In2AlSbAs2 in I-4m2 by PET-MAD-S 1.6 (machine-learned potential) -> bulk elastic modulus 56 GPa
B1 lead sulphide by r2SCAN+rVV10 -> bulk elastic modulus 63 GPa [expt.: bulk modulus 52.9 GPa]